Calculated properties

According to r²SCAN+rVV10, PtBaRa in F-43m has a ρ of 8.08 g/cm^3, an energy relative to competing phases of 30 meV/atom, a crystal binding energy relative to isolated atoms of 3.94 eV per atom and a density of states at the Fermi level of 0.57 per eV per atom.
At the r²SCAN+rVV10 level, Rb3BS3 in P21/c shows a magnetization M of 0.00 μ_B/atom.
At the DFT (r2SCAN) level, HfCo2Ge in Fm-3m shows an average volume per atom of 13.5 Å^3/atom.
According to DFT (r2SCAN), V2ScNa3O8 in P-3 has a calculated band gap E_g of 3.74 eV.
At the BEEF-vdW level, Ga6ScDy in Fm-3m shows a formation energy from the elements of -0.48 eV per atom.
According to DFT (r2SCAN), lithium metaantimonate in Pnna has a formation energy from the elements of -1.85 eV per atom.
According to DFT (r2SCAN), MgTeF6 in R-3 has a magnetization M of 0.00 μ_B/atom.
At the r²SCAN+rVV10 level, Au2MgSc(111) in Fm-3m shows a specific surface energy of 1.44 J/m^2.
According to DFT (PBEsol), Ir4LaB4 in P4_2/n has a formation energy from the elements of -0.58 eV per atom.
At the DFT (r2SCAN) level, CuAcSi(10-11) in P6_3/mmc shows a specific surface energy of 1.20 J/m^2.
At the r²SCAN+rVV10 level, NaCl-type ruthenium monohydride shows an average volume per atom of 7.8 Å^3/atom.
According to DFT (r2SCAN), GdSr2NaO4 in Cmmm has a magnetization M of 0.00 μ_B/atom.
At the DFT (r2SCAN) level, AlReSi in I4mm shows a calculated smallest direct gap of 1.08 eV.
According to DFT (r2SCAN), CuLiO2 in C2/m has an average volume per atom of 9.3 Å^3/atom.
According to optB86b-vdW, ZrSnSe4 in P2/m has a layer exfoliation energy of 22.0 meV/Å².
According to r²SCAN+rVV10, Pt3NaO4(211) in Pm-3n has a specific surface energy of 1.94 J/m^2.